DFT results

β-BaZn2As2 (I4/mmm), (101) surface plane, t_film = 3.9 Å
functional: GGA-PBE
conduction band minimum below the vacuum level: 2.87 eV

As2 Ge2 Te5 (P-3m1), neutral As-site vacancy, 36-atom supercell
functional: rev-vdW-DF2
average outward breathing displacement of the defect's nearest neighbours: -0.019 angstrom
maximum displacement of a host atom from its unrelaxed position: 0.316 angstrom

Pb6 S1 Se2 Te3 (Cm)
functional: r2SCAN meta-GGA
mean interatomic distance between selenium and its 6 nearest neighbouring atoms: 3.117 angstrom
mean interatomic distance between sulfur and its 6 nearest neighbouring atoms: 3.034 angstrom

Br1 I5 Pb3 (P3m1), Te substituting for I (site 1 of 5), site fraction 1/20
functional: optB88-vdW
calculated maximum bandgap in the neighbourhood of the Fermi energy: 1.734 eV
calculated energy of the lowest unoccupied state relative to the highest occupied state: 0.049 eV

B3 Ca2 Li1 Mg2 N6 (Fmmm)
functional: GGA-PBEsol
average ε_∞: 4.672
directionally averaged long-wavelength refractive index: 2.162

ordered BaZr0.5Ti0.5O3 (P4mm), neutral O-site vacancy (next to 2 Zr), 40-atom supercell
functional: GGA-PBE
remark: doubtful
total spin magnetic moment of the cell: 0.000 μB

Cd1 Pb1 S1 Te1 (R3m), (11-20) surface plane, t_film = 4.2 Å
functional: GGA-PBEsol
conduction band minimum below the vacuum level: 3.52 eV

Al5 Cu3 Ir1 (Imm2)
functional: GGA-PBEsol
heat of formation: -0.21 eV/atom

C1 K6 Te1 (C2/m)
functional: GGA-PBEsol
remark: doubtful
cell parameter along the c axis: 14.17 angstrom

beta-Si3N4, (0001) surface plane, t_film = 7.3 Å
functional: HSE06@PBE
calculated E_g: 3.21 eV
observed: bulk Si3N4 (amorphous): band gap = 5.0 eV (stoichiometric)

Ni3 Sb4 (C2/m)
functional: GGA-PBEsol
atomic volume: 18.2 Å³/atom

β-Mn-type Mo3Al2C, N substituting for C, site fraction 1/4
functional: GGA-PBE
average DOS within approximately ±0.4 eV of the Fermi level: 0.687 states/eV per atom